WNbSSe3, nanosheet by GGA-PBEsol → formation energy per atom -0.77 eV/atom
CuAu-ordered GaP0.5As0.5 (space group P-4m2) by SevenNet-0 (machine-learned potential) → Hill-averaged shear modulus G_H 29.72 GPa, E_VRH 77.83 GPa, stiffness matrix element C11 108.1 GPa, stiffness matrix element C12 38.97 GPa, stiffness matrix element C13 53.30 GPa, stiffness matrix element C33 106.5 GPa
HfTiO2S2 (space group Cmmm), at 16 GPa by GGA-PBEsol → longest O–X distance (X = first-shell neighbor) 2.044 Å, volume strain ε_V -8.457 %
β-Zr by r²SCAN → DOS near E_F (about ±0.2 eV) 1.768 states/eV per atom, ⟨v_F⟩ 4.095 10⁵ m/s
WCl6 (space group Im-3m), ε_biax = +0.5% in the (001) plane by HSE → calculated lowest direct bandgap 2.776 eV
ordered Sn0.5Ge0.25Si0.25O2 (space group Pmmm), ε_biax = -1% in the (100) plane by r²SCAN → CBM effective mass 0.25 m_0
KYCdN2 (space group P-4m2) by DFT-LDA → formation energy per atom -0.58 eV/atom
Al6MoO12 (space group R-3), +2.25% [11-20]/[1-100] shear strain by GGA-PBEsol → calculated lowest direct bandgap 2.489 eV